PBEsol + Boltzmann transport run on bcc W(100) roughened by a compact island of about half a monolayer of its own atoms, 161 Å² surface cell (remark: the same calculation in r2SCAN missed its lab check; the bare face reconstructs in this cell) finished: diffuseness 1 - p of electron scattering (share of drift momentum lost, 0 if specular) = 0.804, added resistivity times thickness per surface of a thick film = 13.91 μΩ cm nm
r2SCAN + Boltzmann transport run on CsCl-type IrAl(110) roughened by a compact island of about half a monolayer of its own atoms, lateral cell area of 101 Å² (remark: this method missed its lab check on pure metals; a wider cell would probably scatter more) finished: diffuseness 1 - p of electron scattering (share of drift momentum lost, 0 if specular) = 0.450, added resistivity times thickness per surface of a thick film (averaged over current directions) = 19.54 μΩ cm nm, added resistivity times thickness per surface of a thick film (current along [001]) = 17.45 μΩ cm nm, added resistivity times thickness per surface of a thick film (current along [1-10]) = 21.53 μΩ cm nm